Computed values

Crystal  System  Functional  Remark  Result
non-crystalline Al2O3 with 7.2 surface OH groups per square nanometer  reaction O-H* + Ru(C6H6)(chd) → O-Ru(C6H6)(chd·H)* (Ru(C6H6)(chd) = (benzene)(1,3-cyclohexadiene)ruthenium), 1.11 nm² cell  ωB97M-V//r2SCAN+rVV10  r2SCAN+rVV10 missed its lab check on barriers; a lower path may exist; one patch of a glass that a learned potential made; other bonds change too; the slab has a lower form  ΔE‡ relative to the separated reactants -0.22 eV
non-crystalline SiO2 with 4.1 surface OH groups per square nanometer  reaction O-H* + WF6 → O-WF5* + HF at a full inhibitor layer of acetic acid (bound by AcOH + OH* → C2H3O2* + H2O; 3.4 per nm²), 1.45 nm² cell  r2SCAN+rVV10  not checked against measurements; one patch of a glass that a learned potential made; the slab has a lower form  ΔE‡ relative to the separated reactants 1.42 eV; activation energy Ea referenced to the adsorbed state 1.88 eV; inhibitor-induced shift in transition-state energy (inhibited minus uninhibited surface, each at its best site) 1.47 eV; ΔE, separated reactants → adsorbed products 0.57 eV; E(separated products) − E(separated reactants) 0.91 eV
amorphous Si3N4 surface with 4.3 NH2 nm⁻² and 4.3 NH nm⁻²  reaction [C5H7O2]* + Ru(dmpd)2 → dmpd* + [C5H7O2]Ru(dmpd) (Ru(dmpd)2 = bis(2,4-dimethylpentadienyl)ruthenium) at a full inhibitor layer of acetylacetone (enol) (bound by Hacac + NH2* → C5H7O2* + NH3; 3.4 per nm²), 1.16 nm² cell  r2SCAN+rVV10  not checked against measurements; from a constrained structure, not a true saddle; its edge-sharing tetrahedra may be unusually reactive; one patch of a glass that a learned potential made; the slab has a lower form  ΔE‡ relative to the separated reactants 7.14 eV; activation energy Ea referenced to the adsorbed state 7.82 eV
bare W(110) slab  reaction Zr(NMe2)4 → C8H23N4Zr* + H* (by C-H scission; Zr(NMe2)4 = tetrakis(dimethylamido)zirconium) at a full inhibitor layer of acetylacetone (enol) (bound by Hacac → C5H7O2* + ½ H2; 2.7 per nm²), less one molecule per cell,, 1.48 nm² cell  optB88-vdW//r2SCAN+rVV10  not checked against measurements  ΔE‡ relative to the separated reactants -0.48 eV; activation energy Ea referenced to the adsorbed state 0.34 eV; inhibitor-induced shift in transition-state energy (inhibited minus uninhibited surface, each at its best site) 2.61 eV; ΔE, separated reactants → adsorbed products -1.51 eV
bare Ru(0001) slab  reaction [C5H6O2]H* + Ru(EtCp)(dmpd) → [C5H6O2]Ru(EtCp)* + Hdmpd (Ru(EtCp)(dmpd) = (2,4-dimethylpentadienyl)(ethylcyclopentadienyl)ruthenium) at a full inhibitor layer of acetylacetone (enol) (bound by Hacac → C5H7O2* + ½ H2; 2.5 per nm²), less one molecule per cell,, 1.57 nm² cell  optB88-vdW//r2SCAN+rVV10  not checked against measurements  ΔE‡ relative to the separated reactants 1.04 eV; activation energy Ea referenced to the adsorbed state 2.21 eV; ΔE, separated reactants → adsorbed products 0.11 eV; E(separated products) − E(separated reactants) 1.55 eV